amorphous In-Ga-Zn oxide (In:Ga:Zn = 3:2:1), O atom (bonded to 2 Ga and 1 Zn; 2.72 Å from the defect) at an O vacancy (charge 0; the missing O was bonded to 1 Ga and 3 Zn; nearest metals Zn at 1.6 Å, Ga at 1.7 Å, Zn at 2.3 Å, Zn at 2.5 Å and In at 3.2 Å); r²SCAN (remark: not checked against measurements; a learned potential made the glass; with the core hole its sign may differ); O 1s BE shift (initial state only) vs. mean O BE of the defect-free film: 0.28 eV; initial-state O 1s core-level binding energy shift relative to the same atom in the defect-free structure: -0.01 eV
amorphous indium gallium zinc oxide with an atomic ratio of In:Ga:Zn = 1:1:4, O atom (bonded to 4 Zn; 2.85 Å from the defect) at an O vacancy (charge 0; the missing O was bonded to 3 Zn; nearest metals Zn at 1.6 Å, Zn at 1.7 Å, Zn at 2.1 Å, Zn at 3.0 Å and Zn at 3.0 Å); r²SCAN (remark: not checked against measurements; a learned potential made the glass; with the core hole its sign may differ); O 1s BE shift (initial state only) vs. mean O BE of the defect-free film: -0.09 eV; initial-state O 1s core-level binding energy shift relative to the same atom in the defect-free structure: 0.18 eV
amorphous indium gallium zinc oxide with an atomic ratio of In:Ga:Zn = 3:1:1, O atom (bonded to 3 In and 1 Ga; 3.08 Å from the defect) at an O vacancy holding one H (charge -1; as H on metal; the missing O was bonded to 4 In; nearest metals In at 2.2 Å, In at 2.3 Å, In at 2.5 Å, In at 2.6 Å and Ga at 3.5 Å); r²SCAN (remark: not checked against measurements; a learned potential made the glass; it may ionize in a larger cell; metals trap two of the electrons, and in HSE06 such forms are almost never as stable as charge +1; without the cell's charged background, about 0.2 eV higher per unit of positive charge; with the core hole its sign may differ); O 1s BE shift (initial state only) vs. mean O BE of the defect-free film: 0.64 eV; initial-state O 1s core-level binding energy shift relative to the same atom in the defect-free structure: 0.08 eV
low-density amorphous InGaZnO₄ (5.24 g/cm³), O atom (bonded to 1 In and 2 Ga; 3.84 Å from the defect) at interstitial H (charge -1; as a hydroxyl; nearest metals Zn at 2.5 Å, Zn at 2.6 Å, In at 2.8 Å, Ga at 2.9 Å and Zn at 3.1 Å); r²SCAN (remark: not checked against measurements; a learned potential made the glass; the structure isn't a minimum in HSE06; metals trap two of the electrons, and in HSE06 such forms are almost never as stable as charge +1; without the cell's charged background, about 0.2 eV higher per unit of positive charge; with the core hole its sign may differ); O 1s BE shift (initial state only) vs. mean O BE of the defect-free film: 0.30 eV; initial-state O 1s core-level binding energy shift relative to the same atom in the defect-free structure: 0.13 eV
amorphous InGaO_x (In/Ga = 1/1), O atom (bonded to 3 In; 3.95 Å from the defect) at an O vacancy holding one H (charge -1; as H on metal; the missing O was bonded to 4 In; nearest metals In at 2.0 Å, In at 2.1 Å, In at 2.3 Å, In at 2.4 Å and In at 3.8 Å); r²SCAN (remark: not checked against measurements; a learned potential made the glass; it may ionize in a larger cell; metals trap two of the electrons, and in HSE06 such forms are almost never as stable as charge +1; without the cell's charged background, about 0.2 eV higher per unit of positive charge; with the core hole its sign may differ); O 1s BE shift (initial state only) vs. mean O BE of the defect-free film: -0.35 eV; initial-state O 1s core-level binding energy shift relative to the same atom in the defect-free structure: -0.10 eV
amorphous indium gallium zinc oxide with an atomic ratio of In:Ga:Zn = 3:1:2, O atom (bonded to 2 In and 2 Zn; 3.81 Å from the defect) (the lower in shift of 2 such) at an O vacancy (charge +2; the missing O was bonded to 1 In, 1 Ga and 1 Zn; nearest metals Zn at 1.8 Å, Ga at 2.0 Å, In at 2.6 Å, In at 3.3 Å and In at 3.4 Å); r²SCAN (remark: not checked against measurements; a learned potential made the glass; the structure isn't a minimum in HSE06; without the cell's charged background, about 0.2 eV higher per unit of positive charge; with the core hole its sign may differ); O 1s BE shift (initial state only) vs. mean O BE of the defect-free film: -0.06 eV; initial-state O 1s core-level binding energy shift relative to the same atom in the defect-free structure: -0.01 eV
amorphous indium gallium zinc oxide with an atomic ratio of In:Ga:Zn = 5:1:6, O atom (bonded to 1 In and 3 Zn; to 2 In and 2 Zn without the defect; 2.39 Å from the defect) at an O vacancy (charge +2; the missing O was bonded to 4 Zn; nearest metals Zn at 2.0 Å, Zn at 2.1 Å, Zn at 2.1 Å, Zn at 2.3 Å and Ga at 3.3 Å); r²SCAN (remark: not checked against measurements; a learned potential made the glass; without the cell's charged background, about 0.2 eV higher per unit of positive charge; with the core hole its sign may differ); O 1s BE shift (initial state only) vs. mean O BE of the defect-free film: 0.36 eV; initial-state O 1s core-level binding energy shift relative to the same atom in the defect-free structure: 0.49 eV
amorphous In-Ga-Zn oxide (In:Ga:Zn = 2:3:1), O atom (bonded to 3 In; 3.65 Å from the defect) at an O vacancy with one H 2.9 Å away (charge -1; as H on metal; the missing O was bonded to 1 In and 2 Ga; the metals nearest to the vacant site are Ga at 1.4 Å, Ga at 1.6 Å, In at 2.2 Å, Ga at 2.8 Å and Ga at 3.5 Å); r²SCAN (remark: not checked against measurements; a learned potential made the glass; metals trap two of the electrons, and in HSE06 such forms are almost never as stable as charge +1; without the cell's charged background, about 0.2 eV higher per unit of positive charge; with the core hole its sign may differ); O 1s BE shift (initial state only) vs. mean O BE of the defect-free film: -0.35 eV; initial-state O 1s core-level binding energy shift relative to the same atom in the defect-free structure: 0.03 eV
amorphous In-Zn oxide (In:Zn = 1:5), O atom (bonded to 3 In and 1 Zn; 3.86 Å from the defect) at an O vacancy with one H 3.5 Å away (charge -1; as H on metal; the missing O was bonded to 1 In and 3 Zn; the metals nearest to the vacant site are In at 1.6 Å, Zn at 1.9 Å, Zn at 2.6 Å, Zn at 2.6 Å and Zn at 3.0 Å); r²SCAN (remark: not checked against measurements; a learned potential made the glass; metals trap two of the electrons, and in HSE06 such forms are almost never as stable as charge +1; includes a lasting rearrangement of the glass; without the cell's charged background, about 0.2 eV higher per unit of positive charge; with the core hole its sign may differ); O 1s BE shift (initial state only) vs. mean O BE of the defect-free film: -0.08 eV; initial-state O 1s core-level binding energy shift relative to the same atom in the defect-free structure: -0.19 eV
amorphous indium gallium zinc oxide with an atomic ratio of In:Ga:Zn = 2:1:3, O atom (bonded to 2 In, 1 Ga and 1 Zn; to 2 In and 1 Zn without the defect; 3.67 Å from the defect) at interstitial H (charge -1; as H on metal; nearest metals Zn at 1.5 Å, Zn at 1.8 Å, Zn at 1.9 Å, Zn at 2.9 Å and Zn at 3.4 Å); r²SCAN (remark: not checked against measurements; a learned potential made the glass; usually not the lowest form at this charge; includes a lasting rearrangement of the glass; without the cell's charged background, about 0.2 eV higher per unit of positive charge; with the core hole its sign may differ); O 1s BE shift (initial state only) vs. mean O BE of the defect-free film: -0.55 eV; initial-state O 1s core-level binding energy shift relative to the same atom in the defect-free structure: -0.57 eV
amorphous InGaO_x (In/Ga = 3/1), O atom (bonded to 2 In and 2 Ga; 2.93 Å from the defect) at an O vacancy with one H 2.6 Å away (charge -1; as H on metal; the missing O was bonded to 3 In; the metals nearest to the vacant site are In at 1.6 Å, In at 2.2 Å, In at 2.5 Å, In at 2.8 Å and Ga at 3.0 Å); r²SCAN (remark: not checked against measurements; a learned potential made the glass; it may ionize in a larger cell; metals trap two of the electrons, and in HSE06 such forms are almost never as stable as charge +1; without the cell's charged background, about 0.2 eV higher per unit of positive charge; with the core hole its sign may differ); O 1s BE shift (initial state only) vs. mean O BE of the defect-free film: 0.56 eV; initial-state O 1s core-level binding energy shift relative to the same atom in the defect-free structure: 0.03 eV
amorphous In-Ga oxide (In:Ga = 2:1), O atom (bonded to 3 In and 1 Ga; to 2 In and 1 Ga without the defect; 3.10 Å from the defect) at an O vacancy holding one H (charge -1; as H on metal; the missing O was bonded to 1 In and 2 Ga; nearest metals In at 1.5 Å, Ga at 2.1 Å, Ga at 2.1 Å, In at 3.2 Å and Ga at 3.4 Å); r²SCAN (remark: not checked against measurements; a learned potential made the glass; the structure isn't a minimum in HSE06; it may ionize in a larger cell; metals trap two of the electrons, and in HSE06 such forms are almost never as stable as charge +1; without the cell's charged background, about 0.2 eV higher per unit of positive charge; with the core hole its sign may differ); O 1s BE shift (initial state only) vs. mean O BE of the defect-free film: 0.09 eV; initial-state O 1s core-level binding energy shift relative to the same atom in the defect-free structure: 0.05 eV